DFT results

Compound, Case, Method, Remark, Fraction of sites with thermodynamically stable charge state +1 [%], Fraction of sites with thermodynamically stable charge state -1 [%]
one H substituting for O in amorphous In-Si-Zn oxide (In:Si:Zn = 3:1:2), "Fermi level at the conduction band minimum (CBM), statistics over 12 possible electron trap sites", DD-PBE0, a learned potential made the glass; not checked against measurements, 83, 17